PBE+D3(BJ) predicts that Pd₄TiTe₆Se₄ (P3m1) has a DOS within ~0.4 eV of EF of 0.497 states/eV per atom. LDA predicts that NiFe₂ (P-3m1) has a DOS within ~0.4 eV of EF of 1.282 states/eV per atom, a spin polarisation in the vicinity of the Fermi level of -53.72 % and a largest on-site spin moment of 2.542 Bohr magnetons. PBE gives neutral Pt on the Ge site (9-fold site) in PtZrGe₂ (Pmn2₁) (32-atom cell) a DOS within ~0.4 eV of EF of 0.388 states/eV per atom. PBEsol gives a substitutional Ta impurity at the Hf site (site 1 of 2) in WHf₄C₅ (R-3m) (1 in 12) a DOS within ~0.4 eV of EF of 0.196 states/eV per atom. LDA predicts that AlZr₂HfC₄ (Pmmm) has a DOS within ~0.4 eV of EF of 0.369 states/eV per atom. PBE gives MgScB4 (Immm) a DOS within ~0.4 eV of EF of 0.202 states/eV per atom, a Hill shear modulus of 157.6 GPa, an E_Hill of 361.2 GPa, a Γ-point frequency of the computational cell's topmost phonon branch of 773.9 1/cm, a direction-averaged Drude plasma frequency of 3.491 eV and a direction-averaged resistivity scaling figure of merit (ρ0λ) of 22.13 10⁻¹⁶ Ω m². PBEsol gives MgGaN (P4/nmm) (remark: doubtful) a DOS within ~0.4 eV of EF of 0.106 states/eV per atom. r²SCAN gives a substitutional Hg impurity at the Al site (site 1 of 2) in Al₂NiNb (I-4m2) (1 in 18) a DOS within ~0.4 eV of EF of 0.773 states/eV per atom. PBE predicts that neutral Sn on the Si site in GeSiCSn (R3m) (28-atom cell) has a DOS within ~0.4 eV of EF of 0.069 states/eV per atom. r2SCAN+SOC predicts that WMo (Pmm2) has a DOS within ~0.4 eV of EF of 0.481 states/eV per atom. PBE predicts that the (001) face of NiCoAs₂ (Pnnm) (7.2 Å film) has a DOS within ~0.4 eV of EF of 0.670 states/eV per atom. TPSS gives Mn substituting for Ti in δ-TiH2 (Fm-3m) (1 in 8) a DOS within ~0.4 eV of EF of 0.416 states/eV per atom, a spin polarisation in the vicinity of the Fermi level of -15.05 %, a total spin magnetic moment of the cell of 3.298 Bohr magnetons and a largest on-site spin moment of 3.304 Bohr magnetons.